DFT results

compound & system & theory & remark & imag. freq. (rest of host fixed) [cm^-1] & distance between the attacked Si and the leaving C [angstrom] & internuclear distance r between the target silicon and the molecule's hydrogen atom that attacks it [angstrom] & distance d(H–H) between the molecule's attacking atom and the atom being transferred [angstrom] & C···H distance (leaving atom to transferred atom) [angstrom] \\
\hline
hydrogenated amorphous SiCN with 21 atomic percent hydrogen (simulated as Si46N32C26H28) & reaction Si-C + H2 → Si-H + H-C of one molecule with one Si-C bond, transition state of attack on Si (linked to 3 N, 1 C) with C leaving (linked to 1 H, 3 Si, at 87°/123°/136° to the bond), for one representative linkage of 1.9 Å & r²SCAN+rVV10 & the glass is a bond-switching model; other bonds change too & 882 & 2.25 & 1.66 & 1.15 & 1.25 \\